Relaxed structures from a DFT study of the Zn vacancy at the Zn core of the 30° Shockley partial in ZnSe (F-43m)

They can include metastable forms and reference structures, such as a clean host or a free molecule. Learned potentials proposed many of the starting structures, and made any amorphous part.

The defect in the dipole's cell (Se288Zn287, charge -1, net moment 1 μB), relaxed in r2SCAN:
575
Lattice="21.4935 -19.6491 0.9503 20.2659 19.6491 -1.1305 0 0 16.0278" pbc="T T T"
Se 11.008 9.389 -0.539
Zn 27.242 10.241 -0.522
Se 27.235 12.679 -0.482
Se 15.692 6.118 -0.377
Zn 24.971 6.957 -0.415
Se 17.989 9.388 -0.376
Se 24.938 9.406 -0.428
Zn 13.33 10.203 -0.44
Zn 20.305 10.208 -0.374
Se 13.351 12.67 -0.441
Se 20.314 12.664 -0.353
Zn 15.677 13.479 -0.366
Zn 22.63 13.494 -0.384
Zn 22.739 3.674 -0.266
Se 22.666 6.127 -0.346
Zn 18.009 6.93 -0.342
Se 22.669 15.947 -0.313
Zn 18.062 16.767 -0.271
Se 25.225 -0.423 -0.057
Zn 13.711 0.407 -0.058
Zn 20.613 0.405 -0.088
Se 16.157 -3.693 0.136
Zn 18.451 -2.867 0.077
Zn 25.434 -2.87 0.106
Se 30.193 -3.612 0.213
Se 13.916 -6.973 0.328
Zn 30.187 -6.085 0.316
Zn 11.546 -2.883 0.284
Zn 9.29 -6.175 0.533
Se 9.276 -3.748 0.6
Zn 32.534 -2.884 0.556
Se 37.227 -3.71 0.652
Zn 4.722 -2.859 0.756
Se 32.769 -0.408 0.818
Se 39.672 -0.421 0.801
Zn 37.368 0.411 0.818
Se 4.83 -0.404 0.892
Zn 9.401 0.326 1
Zn 2.549 0.43 0.967
Se 37.573 2.86 1.047
Zn 5.118 3.685 1.199
Zn 33.059 3.748 1.162
Zn 30.701 0.653 1.265
Se 33.057 6.184 1.259
Se 9.817 2.779 1.362
Se 30.73 3.021 1.407
Zn 7.516 6.914 1.399
Zn 28.422 6.999 1.443
Se 12.166 6.056 1.534
Se 28.407 9.437 1.469
Zn 26.084 13.493 1.536
Zn 12.18 3.558 1.581
Zn 26.19 3.699 1.633
Se 26.131 6.148 1.59
Zn 14.484 6.897 1.612
Se 14.492 9.369 1.572
Se 21.466 9.392 1.628
Zn 16.813 10.192 1.623
Zn 23.777 10.217 1.582
Se 16.836 12.654 1.637
Se 23.773 12.665 1.61
Se 16.955 2.851 1.726
Se 19.188 6.121 1.668
Zn 21.498 6.939 1.655
Zn 19.157 13.479 1.654
Se 19.21 15.937 1.723
Zn 21.532 16.776 1.703
Se 23.903 2.858 1.752
Zn 19.261 3.667 1.75
Se 21.778 -0.419 1.937
Se 28.689 -0.411 1.931
Zn 17.151 0.403 1.912
Zn 24.07 0.413 1.923
Se 14.872 -0.428 1.953
Se 24.257 -16.766 2.109
Zn 19.621 -15.952 2.129
Se 19.625 -3.684 2.09
Se 26.641 -3.67 2.141
Zn 14.976 -2.876 2.131
Zn 21.932 -2.87 2.079
Se 19.698 -13.497 2.206
Se 26.662 -13.501 2.227
Zn 22.017 -12.673 2.188
Se 22.041 -10.216 2.209
Zn 17.407 -9.401 2.244
Zn 24.363 -9.402 2.225
Se 17.381 -6.952 2.223
Se 24.355 -6.943 2.188
Zn 19.688 -6.135 2.174
Zn 26.679 -6.133 2.23
Zn 28.976 -2.866 2.175
Zn 15.103 -12.665 2.283
Se 29.02 -10.254 2.315
Se 15.099 -10.223 2.324
Se 31.351 -6.944 2.344
Zn 12.747 -6.152 2.333
Se 12.7 -3.722 2.284
Zn 31.338 -9.422 2.399
Zn 10.457 -9.411 2.475
Se 10.444 -6.978 2.524
Zn 33.685 -6.16 2.509
Se 33.728 -3.69 2.57
Zn 8.137 -2.875 2.615
Se 5.829 -3.718 2.742
Zn 36.075 -2.894 2.661
Se 36.226 -0.43 2.835
Zn 40.843 0.418 2.811
Zn 33.96 0.453 2.835
Se 8.24 -0.496 2.897
Zn 6.017 0.389 2.919
Se 1.378 -0.412 2.953
Zn 36.455 3.7 3.063
Se 6.272 2.846 3.205
Se 34.138 2.881 3.171
Zn 31.909 6.995 3.279
Zn 8.666 3.527 3.384
Zn 29.571 3.789 3.435
Se 8.674 6.041 3.407
Se 29.589 6.212 3.444
Zn 10.991 6.894 3.515
Se 11.003 9.376 3.466
Zn 27.243 10.236 3.484
Se 27.233 12.673 3.525
Se 13.428 2.81 3.627
Se 15.687 6.108 3.626
Zn 24.968 6.957 3.596
Se 17.986 9.384 3.629
Se 24.937 9.404 3.58
Zn 13.327 10.192 3.566
Zn 20.302 10.206 3.632
Se 13.352 12.661 3.569
Zn 15.68 13.471 3.641
Zn 22.628 13.492 3.622
Se 27.334 2.883 3.672
Zn 15.735 3.645 3.702
Zn 22.739 3.679 3.746
Se 22.665 6.129 3.664
Zn 18.004 6.925 3.662
Se 20.312 12.662 3.653
Se 22.666 15.945 3.694
Zn 18.066 16.763 3.736
Se 20.441 2.853 3.768
Se 11.416 -0.522 3.908
Se 18.319 -0.418 3.933
Se 25.249 -0.422 3.948
Zn 13.642 0.348 3.937
Zn 20.611 0.405 3.927
Zn 27.511 0.455 3.906
Se 20.768 -16.777 4.124
Zn 23.097 -15.946 4.112
Se 16.152 -3.69 4.142
Se 23.12 -3.681 4.098
Zn 18.448 -2.868 4.085
Zn 25.439 -2.878 4.123
Se 23.171 -13.489 4.189
Zn 18.552 -12.674 4.217
Zn 25.501 -12.676 4.222
Se 18.564 -10.221 4.244
Se 25.529 -10.213 4.235
Zn 20.879 -9.402 4.212
Se 20.861 -6.948 4.182
Zn 16.211 -6.136 4.227
Zn 23.177 -6.137 4.183
Se 30.203 -3.621 4.241
Se 16.239 -13.499 4.279
Zn 13.937 -9.409 4.335
Zn 27.859 -9.407 4.3
Se 13.912 -6.97 4.329
Se 27.865 -6.935 4.252
Zn 30.191 -6.11 4.33
Zn 11.553 -2.876 4.323
Se 11.625 -10.219 4.462
Zn 9.281 -6.163 4.546
Se 9.265 -3.742 4.609
Zn 32.555 -2.904 4.578
Se 37.229 -3.716 4.662
Zn 4.718 -2.864 4.767
Se 39.692 -0.424 4.811
Se 4.813 -0.408 4.905
Se 32.779 -0.418 4.853
Zn 37.4 0.413 4.851
Zn 2.537 0.432 4.967
Se 37.578 2.863 5.059
Zn 5.104 3.69 5.193
Zn 33.075 3.772 5.205
Se 33.061 6.197 5.275
Zn 30.745 0.654 5.408
Se 9.903 2.781 5.445
Zn 7.509 6.928 5.374
Se 30.747 3.023 5.454
Se 12.186 6.101 5.541
Zn 28.424 6.999 5.465
Se 28.408 9.433 5.476
Zn 26.089 13.5 5.541
Zn 12.213 3.629 5.587
Se 26.134 6.146 5.599
Zn 14.506 6.916 5.618
Se 14.499 9.382 5.58
Se 21.466 9.394 5.635
Zn 16.82 10.197 5.63
Zn 23.777 10.221 5.59
Se 16.839 12.657 5.645
Se 23.776 12.67 5.617
Se 16.95 2.851 5.729
Zn 26.183 3.703 5.68
Se 19.184 6.122 5.675
Zn 21.495 6.941 5.665
Zn 19.159 13.481 5.662
Se 19.211 15.938 5.731
Zn 21.532 16.778 5.71
Zn 10.295 0.32 5.818
Se 23.905 2.853 5.761
Zn 19.257 3.667 5.757
Se 21.789 -0.419 5.945
Zn 17.144 0.403 5.92
Zn 24.083 0.408 5.941
Se 14.862 -0.429 5.957
Se 28.705 -0.407 5.958
Se 24.248 -16.765 6.113
Zn 19.63 -15.949 6.137
Se 19.628 -3.682 6.096
Zn 14.984 -2.873 6.145
Zn 21.936 -2.87 6.09
Se 19.699 -13.496 6.214
Se 26.658 -13.497 6.226
Zn 22.02 -12.673 6.197
Se 22.042 -10.215 6.216
Zn 24.364 -9.403 6.235
Se 17.382 -6.951 6.228
Se 24.357 -6.942 6.197
Zn 19.69 -6.133 6.182
Zn 26.681 -6.139 6.247
Se 26.642 -3.671 6.155
Zn 28.973 -2.884 6.21
Zn 15.112 -12.658 6.296
Se 15.099 -10.217 6.331
Se 29.018 -10.246 6.313
Zn 17.409 -9.398 6.252
Zn 12.751 -6.17 6.346
Se 12.713 -3.739 6.299
Zn 31.341 -9.428 6.406
Se 31.353 -6.948 6.357
Zn 10.46 -9.42 6.483
Se 10.446 -6.988 6.525
Zn 33.689 -6.167 6.522
Se 33.733 -3.696 6.587
Zn 8.155 -2.873 6.643
Se 5.841 -3.706 6.75
Zn 36.08 -2.897 6.674
Se 36.238 -0.432 6.845
Zn 40.857 0.42 6.825
Se 8.21 -0.443 6.865
Zn 5.974 0.457 6.906
Zn 33.978 0.456 6.9
Se 1.389 -0.412 6.964
Zn 36.463 3.704 7.081
Se 6.277 2.89 7.2
Se 34.147 2.886 7.193
Zn 31.911 6.996 7.309
Zn 8.667 3.65 7.368
Se 8.666 6.118 7.4
Zn 29.58 3.788 7.51
Se 29.592 6.21 7.458
Zn 11.002 6.907 7.53
Se 11.007 9.387 7.479
Zn 27.242 10.238 7.492
Se 27.235 12.676 7.53
Se 13.447 2.839 7.633
Se 15.691 6.118 7.637
Zn 24.968 6.956 7.61
Se 17.987 9.388 7.638
Se 24.937 9.403 7.585
Zn 13.331 10.196 7.577
Zn 20.303 10.209 7.64
Se 13.354 12.663 7.582
Zn 22.628 13.495 7.629
Se 27.342 2.877 7.692
Zn 15.757 3.66 7.716
Se 22.666 6.126 7.669
Zn 18.007 6.931 7.672
Se 20.313 12.665 7.661
Zn 15.681 13.471 7.651
Se 22.668 15.948 7.701
Zn 18.067 16.763 7.745
Se 20.442 2.853 7.774
Zn 22.741 3.675 7.761
Se 18.326 -0.416 7.937
Zn 20.622 0.405 7.939
Se 11.463 -0.468 7.965
Se 25.261 -0.421 7.962
Zn 13.71 0.407 7.956
Zn 27.528 0.45 7.977
Se 20.771 -16.775 8.134
Zn 23.1 -15.945 8.123
Se 23.123 -3.678 8.107
Zn 18.453 -2.865 8.092
Zn 25.443 -2.875 8.147
Se 23.175 -13.488 8.197
Zn 18.554 -12.671 8.227
Zn 25.508 -12.68 8.233
Se 25.532 -10.216 8.244
Zn 20.88 -9.4 8.22
Se 20.862 -6.945 8.189
Zn 16.214 -6.138 8.235
Zn 23.178 -6.134 8.193
Se 16.159 -3.692 8.15
Se 16.242 -13.495 8.29
Se 18.565 -10.219 8.251
Zn 13.939 -9.412 8.349
Zn 27.864 -9.416 8.313
Se 13.916 -6.974 8.342
Se 27.867 -6.941 8.264
Zn 30.192 -6.106 8.345
Se 30.205 -3.619 8.257
Zn 11.546 -2.884 8.297
Se 11.625 -10.218 8.474
Zn 9.289 -6.176 8.546
Se 9.275 -3.75 8.612
Zn 32.561 -2.884 8.598
Se 37.233 -3.719 8.672
Zn 4.72 -2.859 8.77
Se 39.701 -0.425 8.816
Se 4.83 -0.404 8.906
Se 32.794 -0.419 8.877
Zn 37.411 0.418 8.865
Zn 9.4 0.326 9.012
Zn 2.549 0.431 8.981
Se 37.58 2.867 9.074
Zn 5.117 3.685 9.213
Zn 33.078 3.751 9.254
Se 33.064 6.189 9.292
Se 9.816 2.778 9.376
Zn 7.516 6.915 9.414
Se 30.753 3.029 9.503
Se 12.165 6.055 9.548
Zn 28.421 7.001 9.482
Se 28.407 9.438 9.481
Zn 26.083 13.493 9.548
Zn 30.788 0.656 9.556
Zn 12.179 3.558 9.595
Se 26.134 6.142 9.606
Zn 14.484 6.896 9.628
Se 14.492 9.367 9.588
Se 21.465 9.393 9.641
Zn 16.813 10.191 9.639
Zn 23.776 10.218 9.596
Se 23.772 12.666 9.623
Se 16.955 2.852 9.739
Zn 26.198 3.694 9.719
Se 19.187 6.122 9.681
Zn 21.497 6.94 9.672
Se 16.837 12.652 9.655
Zn 19.156 13.479 9.67
Se 19.21 15.936 9.741
Zn 21.531 16.776 9.719
Se 23.911 2.852 9.77
Zn 19.261 3.668 9.765
Zn 17.151 0.403 9.925
Se 14.871 -0.427 9.966
Se 21.806 -0.414 9.955
Se 28.717 -0.399 9.998
Zn 24.112 0.406 9.974
Se 24.256 -16.765 10.122
Zn 19.628 -15.948 10.147
Se 19.63 -3.679 10.104
Zn 14.976 -2.876 10.145
Zn 21.938 -2.865 10.099
Se 19.702 -13.494 10.221
Se 26.662 -13.501 10.241
Zn 22.02 -12.67 10.203
Se 22.043 -10.213 10.223
Zn 24.365 -9.398 10.241
Se 17.384 -6.949 10.237
Se 24.358 -6.939 10.204
Zn 19.692 -6.131 10.19
Se 26.649 -3.664 10.167
Zn 28.99 -2.868 10.247
Zn 15.109 -12.66 10.313
Se 29.02 -10.254 10.331
Se 15.102 -10.218 10.341
Zn 17.41 -9.397 10.261
Zn 12.747 -6.151 10.348
Zn 26.682 -6.126 10.255
Se 12.7 -3.721 10.298
Zn 31.337 -9.418 10.417
Se 31.35 -6.942 10.37
Zn 10.458 -9.41 10.493
Se 10.444 -6.977 10.536
Zn 33.683 -6.154 10.532
Se 33.732 -3.696 10.6
Zn 8.136 -2.876 10.627
Zn 36.072 -2.893 10.681
Se 5.828 -3.718 10.755
Se 36.264 -0.438 10.847
Zn 40.853 0.418 10.837
Se 8.239 -0.496 10.909
Zn 6.016 0.39 10.933
Se 1.386 -0.413 10.97
Zn 33.985 0.393 11.021
Zn 36.438 3.698 11.098
Se 6.271 2.846 11.219
Se 34.151 2.869 11.229
Zn 31.9 7.001 11.318
Zn 8.666 3.527 11.398
Se 8.674 6.041 11.421
Se 29.588 6.218 11.465
Zn 10.99 6.896 11.53
Se 11.003 9.377 11.481
Zn 27.242 10.239 11.498
Se 27.233 12.676 11.537
Se 13.428 2.81 11.64
Zn 29.628 3.788 11.634
Se 15.687 6.108 11.641
Zn 24.97 6.956 11.616
Se 17.987 9.384 11.645
Se 24.937 9.405 11.592
Zn 13.326 10.195 11.582
Zn 20.303 10.206 11.647
Se 13.352 12.661 11.587
Zn 22.628 13.492 11.637
Se 27.361 2.867 11.703
Zn 15.734 3.645 11.716
Se 22.666 6.127 11.675
Zn 18.004 6.925 11.677
Se 20.312 12.662 11.668
Zn 15.677 13.475 11.659
Se 22.667 15.945 11.709
Se 20.442 2.854 11.78
Zn 22.743 3.675 11.765
Zn 18.061 16.762 11.753
Se 11.414 -0.521 11.921
Se 18.321 -0.417 11.943
Zn 13.641 0.349 11.949
Zn 20.615 0.405 11.935
Se 25.318 -0.401 11.979
Se 20.772 -16.776 12.141
Zn 23.099 -15.945 12.127
Se 23.126 -3.674 12.112
Zn 18.45 -2.866 12.098
Zn 27.651 0.434 12.122
Se 23.173 -13.488 12.203
Zn 18.555 -12.672 12.235
Zn 25.502 -12.674 12.237
Se 25.531 -10.211 12.249
Zn 20.881 -9.398 12.227
Se 20.865 -6.944 12.196
Zn 16.212 -6.134 12.242
Zn 23.181 -6.129 12.2
Se 16.153 -3.688 12.155
Zn 25.444 -2.852 12.156
Se 16.247 -13.498 12.299
Se 18.568 -10.219 12.259
Zn 27.861 -9.399 12.315
Se 13.914 -6.966 12.344
Se 27.87 -6.931 12.268
Se 30.219 -3.595 12.276
Zn 11.553 -2.875 12.337
Zn 13.938 -9.406 12.354
Zn 30.187 -6.059 12.35
Se 11.626 -10.21 12.478
Zn 9.281 -6.162 12.559
Se 9.264 -3.74 12.622
Zn 32.593 -2.725 12.584
Se 37.227 -3.716 12.684
Zn 4.719 -2.865 12.781
Se 39.698 -0.427 12.832
Se 32.558 -0.324 12.796
Se 4.815 -0.409 12.92
Zn 37.399 0.4 12.882
Zn 2.538 0.432 12.986
Se 37.586 2.856 13.078
Zn 5.105 3.69 13.207
Zn 32.925 3.751 13.237
Se 33.06 6.192 13.291
Zn 7.51 6.931 13.387
Se 9.903 2.782 13.459
Se 30.753 2.792 13.464
Zn 28.426 7.01 13.479
Se 28.405 9.446 13.49
Zn 12.213 3.629 13.601
Se 12.186 6.101 13.555
Se 26.135 6.146 13.61
Zn 14.506 6.917 13.632
Se 14.5 9.382 13.594
Se 21.467 9.394 13.648
Zn 16.82 10.198 13.645
Zn 23.779 10.221 13.602
Se 23.777 12.671 13.631
Zn 26.09 13.5 13.555
Se 16.949 2.852 13.741
Zn 26.2 3.692 13.692
Se 19.185 6.122 13.688
Zn 21.497 6.94 13.677
Se 16.84 12.658 13.661
Zn 19.159 13.481 13.677
Se 19.211 15.937 13.747
Zn 21.531 16.777 13.726
Zn 10.296 0.321 13.833
Se 23.906 2.853 13.772
Zn 19.257 3.667 13.768
Zn 17.142 0.403 13.929
Zn 24.084 0.402 13.933
Se 14.861 -0.428 13.969
Se 21.784 -0.419 13.952
Se 28.939 -0.301 14.043
Se 24.249 -16.765 14.128
Se 19.626 -3.683 14.109
Zn 21.934 -2.869 14.1
Zn 19.627 -15.952 14.155
Se 19.703 -13.497 14.229
Se 26.659 -13.496 14.24
Zn 22.02 -12.672 14.212
Se 22.043 -10.215 14.231
Zn 24.365 -9.399 14.248
Se 17.382 -6.951 14.242
Se 24.359 -6.941 14.211
Zn 19.69 -6.133 14.195
Se 26.646 -3.665 14.166
Zn 14.984 -2.872 14.158
Zn 28.936 -2.705 14.184
Zn 15.099 -12.664 14.312
Se 15.1 -10.218 14.346
Se 29.019 -10.244 14.327
Zn 17.407 -9.399 14.266
Zn 26.683 -6.121 14.255
Se 12.713 -3.737 14.312
Zn 31.34 -9.417 14.418
Se 31.351 -6.942 14.366
Zn 12.751 -6.167 14.36
Zn 10.459 -9.414 14.498
Se 10.446 -6.981 14.539
Zn 33.679 -6.138 14.527
Se 33.725 -3.678 14.585
Zn 8.156 -2.873 14.657
Zn 36.06 -2.873 14.684
Zn 33.842 0.425 14.719
Se 5.842 -3.706 14.764
Se 36.173 -0.415 14.844
Zn 40.853 0.418 14.845
Se 8.211 -0.443 14.88
Zn 5.975 0.457 14.921
Se 1.387 -0.412 14.982
Zn 36.428 3.691 15.081
Se 6.278 2.891 15.215
Se 34.136 2.86 15.179
Zn 29.625 3.769 15.329
Zn 31.894 6.998 15.298
Zn 8.668 3.651 15.382
Se 8.666 6.119 15.413
Se 29.584 6.208 15.464
Zn 11.002 6.909 15.542
Se 13.448 2.839 15.647
Se 27.356 2.874 15.692
Zn 15.758 3.66 15.729
Zn 27.505 0.398 15.811
Se 20.438 2.853 15.786
Se 18.319 -0.418 15.948
Se 11.464 -0.467 15.98
Zn 23.1 -15.946 16.139
Se 23.115 -3.684 16.12
Se 20.774 -16.777 16.15
Se 23.176 -13.489 16.212
Zn 18.548 -12.676 16.238
Zn 25.508 -12.68 16.246
Zn 20.877 -9.403 16.233
Se 20.859 -6.949 16.203
Zn 16.213 -6.138 16.248
Zn 23.175 -6.137 16.203
Se 16.24 -13.504 16.3
Se 18.564 -10.223 16.264
Se 25.532 -10.216 16.257
Zn 27.864 -9.413 16.324
Se 27.868 -6.941 16.273
Zn 13.936 -9.412 16.359
Se 11.623 -10.213 16.487
